Calculated properties

alpha-NaHg / PBE / calculated density 6.97 g/cm3 / formation energy ΔE_cp relative to the most competing phases -24 meV atom⁻¹ / cohesive energy E_c 0.89 eV atom⁻¹ / electronic density of states at the Fermi level N(E_F) 0.38 per eV per atom
Zn₈(ClO₄)(NO₃)₁₅ (R3) / r2SCAN+rVV10 / calculated density 3.10 g/cm3 / formation energy ΔE_cp relative to the most competing phases 21 meV atom⁻¹ / cohesive energy E_c 3.70 eV atom⁻¹
cesium tetrathioantimonate (P4̄2₁c) / r²SCAN / calculated density 3.53 g/cm3 / cohesive energy E_c 3.14 eV atom⁻¹
KLiSrH₄ (I4mm) / r²SCAN / calculated density 2.24 g/cm3 / formation energy ΔE_cp relative to the most competing phases 22 meV atom⁻¹
Cd₂MnUO₆ (C2/c) / r2SCAN+U / calculated density 7.17 g/cm3 / formation energy ΔE_cp relative to the most competing phases 27 meV atom⁻¹
MnSnI₄ (C2/m) / r2SCAN+U+rVV10 / calculated density 5.02 g/cm3 / formation energy ΔE_cp relative to the most competing phases 16 meV atom⁻¹
bismuth vanadate (P2/c) / PBE / calculated density 6.51 g/cm3 / formation energy ΔE_cp relative to the most competing phases 120 meV atom⁻¹ / cohesive energy E_c 5.26 eV atom⁻¹ [measured: BiVO4 (pucherite, Pbcn): density 6.57 g/cm³]
K₂S₃O₁₀ (C2) / r2SCAN+rVV10 / calculated density 2.33 g/cm3 / formation energy ΔE_cp relative to the most competing phases 35 meV atom⁻¹ / cohesive energy E_c 4.28 eV atom⁻¹